Simulation summary

With r2SCAN+rVV10, we obtain for the Mo(111)/w-Al₀.₈₆Sc₀.₁₄N(0001)/Mo(111) capacitor in short circuit (8 cation planes thick, ordered alloy with zigzag chains of the rarer cation, bcc Mo strained to fit the film, abrupt single-domain model, at the interface that the polarization points toward) (remark: not checked against measurements; the electrode is strained by up to 5.8%) an areal density of contacts between nitrogen in the film and molybdenum in the electrode of 4.9 per nm², a shortest N(film)–Mo(electrode) distance of 2.22 Å, an average N(film)–Mo(electrode) bond length of 2.34 Å, an areal density of contacts between aluminum in the film and molybdenum in the electrode of 21.4 per nm², a shortest Al(film)–Mo(electrode) distance of 2.54 Å and an average Al(film)–Mo(electrode) bond length of 2.85 Å.
With r2SCAN+rVV10, we obtain for the Mo(110)/w-AlN(0001)/Mo(110) capacitor in short circuit (8 cation planes thick, bcc Mo strained to fit the film, abrupt single-domain model, at the interface that the polarization points away from) (remark: not checked against measurements) an areal density of contacts between nitrogen in the film and molybdenum in the electrode of 21.6 per nm², a shortest N(film)–Mo(electrode) distance of 2.16 Å, an average N(film)–Mo(electrode) bond length of 2.39 Å, an areal density of contacts between aluminum in the film and molybdenum in the electrode of 21.6 per nm², a shortest Al(film)–Mo(electrode) distance of 2.73 Å and an average Al(film)–Mo(electrode) bond length of 2.97 Å.
With r2SCAN+rVV10, we obtain for the Mo(110)/w-Al₀.₇₅Sc₀.₂₅N(0001)/Mo(110) capacitor in short circuit (8 cation planes thick, ordered alloy with zigzag chains of the rarer cation, bcc Mo strained to fit the film, abrupt single-domain model, at the interface that the polarization points toward) (remark: not checked against measurements; the electrode is strained by up to 6.3%) an areal density of contacts between nitrogen in the film and molybdenum in the electrode of 1.4 per nm², a shortest N(film)–Mo(electrode) distance of 2.56 Å, an average N(film)–Mo(electrode) bond length of 2.56 Å, an areal density of contacts between aluminum in the film and molybdenum in the electrode of 18.1 per nm², a shortest Al(film)–Mo(electrode) distance of 2.80 Å and an average Al(film)–Mo(electrode) bond length of 2.97 Å.